## Ba₈PbGeP₂ [P4/mmm, tetragonal], m/n superlattice, m = 1, n = 1
r2SCAN results
density of states within about 0.4 eV of the Fermi level: 0.530 states/eV per atom